Task: estimate the rev-vdW-DF2//r2SCAN+rVV10 result for a neutral Te atom on Si's site in clean Si(001)-2×1 with −1.5% in-plane biaxial strain (2.29 nm² supercell) (remark: r2SCAN+rVV10 missed its lab check; its electronic state is in doubt; may include the trapping of the dopant's carrier).
Answer: segregation energy from the ninth atomic layer to the fourth atomic layer (between the dimer rows) (negative if favourable) -0.53 eV and segregation energy from the ninth atomic layer to the sixth atomic layer (negative if favourable) -0.21 eV